crystal, space group, case, method, remark, defect formation energy [eV]
Ge11Si, R3, "neutral Ge vacancy (site 6 of 7), 48-atom cell, Si-rich", AM05, doubtful: it includes the strain energy of another functional's geometry, 2.3
In3Ga2P5, "C2, monoclinic", "neutral Ga-on-P antisite defect (Ga_P) (site 3 of 3), vs. pure elements, 30 atoms/cell", DFT-PBEsol, -, 2.4
Cd3S2Te, "P3m1, trigonal", "neutral Cd-on-Te antisite defect (Cd_Te), vs. pure elements, 24 atoms/cell", DFT-PBEsol, -, 2.5
Pd2AuTe6, "P-31m, trigonal", "neutral Pd-on-Te antisite defect (Pd_Te), vs. pure elements, 27 atoms/cell", DFT-HSE06, doubtful: it includes the strain energy of another functional's geometry, -0.5
Hf5NiSb3, "P63/mcm, hexagonal", "neutral N in an interstitial position (N_i), vs. pure elements, 36 atoms/cell", DFT-PBEsol, -, -1.5
Ba2Pd6BAs, C2/m, "neutral Pd vacancy, 30-atom cell, from the pure elements", DFT-r2SCAN, -, 0.9
Ba2Pt6SnGe, "C2/m, monoclinic", "neutral Pt-site vacancy (V_Pt) (site 1 of 2), vs. pure elements, 30 atoms/cell", BLYP, doubtful: it includes the strain energy of another functional's geometry, 0.1
Ca3Au8Si3, "P-1, triclinic", "neutral Au-site vacancy (V_Au) (site 2 of 4), vs. pure elements, 28 atoms/cell", DFT-r2SCAN, doubtful: it includes the strain energy of another functional's geometry, 0.9
Ga7P3AsSb3, "Cm, monoclinic", "neutral O in an interstitial position (O_i), vs. pure elements, 42 atoms/cell", DFT-HSE06, doubtful: it includes the strain energy of another functional's geometry, -1.9
Ti6CN2O3, "P-1, triclinic", "neutral Ti-site vacancy (V_Ti) (next to 1 C, 2 N and 3 O), vs. pure elements, 36 atoms/cell", DFT (LDA), doubtful: it includes the strain energy of another functional's geometry, 2.6
Sc3InAl2N6, "P2/m, monoclinic", "neutral Al-on-Sc antisite defect (Al_Sc) (site 1 of 2), vs. pure elements, 24 atoms/cell", DFT-HSE06, doubtful: it includes the strain energy of another functional's geometry, 1.7
Ti3Rh2In3, "P-62m, hexagonal", "neutral Rh-on-Ti antisite defect (Rh_Ti), vs. pure elements, 24 atoms/cell", DFT-PBEsol, -, 1.0